With DFT-HSE06, we obtain for gold substituting for gallium in InGaZnO4 (P2/m, no. 10) (Ga and Zn ordered in rows, charge +1, spin 1/2, about Cs symmetry, nucleus: Zn with 4 O at 1.95 to 2.00 Å, 2.0 Å from the atom with the most spin, mean of 2 alike) (remark: the isotropic part lacks core polarization) a ⁶⁷Zn HFC tensor eigenvalue of least magnitude of -7.23 MHz, a ⁶⁷Zn principal hyperfine coupling constant (intermediate in magnitude) of -12.1 MHz and a zinc-67 hyperfine interaction along the principal axis of strongest coupling of -13.9 MHz. Calculations on the vacancy-vacancy pair (v_O–v_O) in zincite (ZnO) (charge +1, spin 1/2, about C1 symmetry, nucleus: Zn with 3 O at 1.94 to 1.95 Å, with the most spin) with DFT-HSE06 (remark: this charge is never the stable one; the isotropic part lacks core polarization) yield a ⁶⁷Zn HFC tensor eigenvalue of least magnitude of 94.1 MHz, a ⁶⁷Zn principal hyperfine coupling constant (intermediate in magnitude) of 94.3 MHz and a zinc-67 hyperfine interaction along the principal axis of strongest coupling of 114 MHz.